First-principles data

At the PET-MAD-S 1.6 (machine-learned potential) level, SrGe4Se5 (Immm, No. 71) shows a lowest zone-center optical phonon frequency (negative if imaginary) of -109.6 cm^-1. At the HSE level, AuNb3 (Pm-3n, No. 223) (biaxial ε∥ = +1%, (110) plane) shows a lowest zone-center optical phonon frequency (negative if imaginary) of 66.76 cm^-1.